- HgMgSeTe (Pmm2, #25): r²SCAN lowest optical phonon at the zone centre (negative if imaginary) 26.60 cm⁻¹
- MgZn$_{2}$O$_{3}$ (P3m1, #156), +1.5% (0001) biaxial strain, out-of-plane dimension fixed: vdW-DF-cx lowest optical phonon at the zone centre (negative if imaginary) 87.55 cm⁻¹
- α-caesium chloride (Pm$\bar{3}$m, #221), biaxial ε$_{∥}$ = -1.5%, (111) plane: GGA-PBEsol lowest optical phonon at the zone centre (negative if imaginary) 87.13 cm⁻¹, mean electronic relative permittivity 3.006; vs lab value: unstrained CsCl (Pm-3m): electronic permittivity = 2.67
- AgInS$_{2}$ (silver indium disulfide) (R$\bar{3}$m, #166), lattice parameters set to AgBiS$_{2}$ values: MACE-MPA-0 (machine-learned potential) lowest optical phonon at the zone centre (negative if imaginary) -39.30 cm⁻¹
- Ga$_{2}$CS (P3m1, #156): GGA-PBEsol lowest optical phonon at the zone centre (negative if imaginary) 96.87 cm⁻¹
- Pb2SnCrS6 (Amm2): MACE-MPA-0 (machine-learned potential) lowest optical phonon at the zone centre (negative if imaginary) -50.83 cm⁻¹
- GeTe, sheet: LDA lowest optical phonon at the zone centre (negative if imaginary) 58.14 cm⁻¹
- wurtzite gallium monoarsenide (P6$_{3}$mc, #186): GFN1-xTB (tight binding) lowest optical phonon at the zone centre (negative if imaginary) 46.29 cm⁻¹